Calculated properties

We ran transition-state theory on rev-vdW-DF2//r2SCAN+rVV10 on the reaction O-Ni(iPr-amd)* + N2H4 → O-Ni(NHNH2)* + HiPr-amd (co-reactant's ligand exchange; following O-H* + Ni(iPr-amd)2 → O-Ni(iPr-amd)* + HiPr-amd; the grafted Ni is bonded to one O and one OH of the surface; iPr-amd = N,N'-diisopropylacetamidinato) on α-cristobalite SiO2(101) with 4.9 single silanols per nm² (1.63 nm² cell) (remark: r2SCAN+rVV10 missed its lab check on barriers; a higher saddle may lie on the way; a spin crossing wasn't calculated; the products lie above the transition state; the reference surface isn't in its lowest form; the reference surface relaxed to a lower form; the surface rearranged as it relaxed) and found that its log10(k/s⁻¹) from the adsorbed state at 100 °C is 3.6, its log10(k/s⁻¹) from the adsorbed state at 200 °C is 5.5, its log10(k/s⁻¹) from the adsorbed state at 300 °C is 6.8 and its log10(k/s⁻¹) from the adsorbed state at 400 °C is 7.8.